## 4H-SiC in P63mc, C on Si's site next to Ga on Si's site, 4H polytype, charge 0, spin 1/2, on the hexagonal site of Si and the quasi-cubic site of Si, about Cs symmetry, nucleus: Si with 4 C at 1.87 to 1.93 Å, 1.93 Å from the atom with the most spin, mean of 2 alike
HSE06 hybrid DFT results
atomic spin population (Voronoi partitioning): 0.005 electrons
atomic s spin population ρ$_{s}$ (PAW sphere): -0.003 electrons
p-projected spin magnetization within the atom's PAW sphere: -0.003 electrons
N$_{d}$↑ − N$_{d}$↓ in the atom's PAW sphere: 0.009 electrons

## c-Si, Si vacancy next to substitutional Bi, charge -1, spin 1, about C3v symmetry, nucleus: Si with 3 Si at 2.34 to 2.36 Å, with the most spin, mean of 3 alike
r2SCAN on HSE06 geometries results
atomic spin population (Voronoi partitioning): 0.341 electrons

## ordered Hf$_{0.5}$Zr$_{0.5}$O$_{2}$ in #7, substitutional Y impurity at the Zr site next to a substitutional Al impurity at the Hf site, polar orthorhombic phase, Hf and Zr in alternate (001) planes, charge -1, spin 1/2, about C1 symmetry, nucleus: Y with 7 O at 2.13 to 2.45 Å, part of the defect, 2.45 Å from the atom with the most spin
DD-PBE0 on HSE06 geometries results
remark: this charge is never the stable one
atomic spin population (Voronoi partitioning): -0.003 electrons

## Ge-I, Ge vacancy next to substitutional In, at the measured lattice, charge 0, spin 1/2, about C2h symmetry, nucleus: In with 6 Ge at 2.87 to 2.90 Å, part of the defect, 2.87 Å from the atom with the most spin
DD-PBE0 on HSE06 geometries results
remark: probably depends on the cell's size; sensitive to the k-mesh
atomic spin population (Voronoi partitioning): 0.008 electrons